Calculated properties

Calculations on trigonal Ba3S2Se (No. 164) with HSE06 hybrid DFT yield a cell volume per atom of 34.0 Å^3/atom.

Calculations on trigonal Cd5MgSe4Te2 (No. 156) with r²SCAN+rVV10 yield a cell volume per atom of 30.0 Å^3/atom.

With WC, we obtain for Lu4S4TeSe (C2/m) a cell volume per atom of 26.0 Å^3/atom.

Calculations on AgBiF4 (I41/amd) (+2.4% biaxial strain in the (001) plane) with PET-MAD-S 1.6 (machine-learned potential) yield a cell volume per atom of 15.6 Å^3/atom.

Calculations on orthorhombic HfZr3CN3 (No. 25) with DFT (PBEsol) yield a cell volume per atom of 11.9 Å^3/atom.

Calculations on rhombohedral GaAlAsSb (No. 160) (-2% equibiaxial strain in (0001)) with LAK yield a cell volume per atom of 26.5 Å^3/atom.

With HSE06 hybrid DFT, we obtain for cubic Ni7Cu (No. 225) a cell volume per atom of 11.1 Å^3/atom.

Calculations on tetragonal CsNaMg2P2 (No. 99) with LDA+SOC yield a cell volume per atom of 25.4 Å^3/atom.

Calculations on tetragonal BaSr3In4N4 (No. 107) with r²SCAN+SOC yield a cell volume per atom of 21.6 Å^3/atom.

Calculations on B2 PdAl with vdW-DF3-opt2 yield a cell volume per atom of 14.3 Å^3/atom.

Calculations on tetragonal TiRuPtAl (No. 119) with DFT (PBEsol) yield a cell volume per atom of 14.2 Å^3/atom.

With HSEsol, we obtain for trigonal NaLaHgBr6 (No. 149) (under 1 GPa) a cell volume per atom of 31.3 Å^3/atom.